Simulation summary

C₁₆H₁₀O₂S [#2]; r²SCAN+rVV10; effective hole mass mh parallel to [011̄] 2.7 m₀; hole mass along an axis tilted 11° from [011] 11 m₀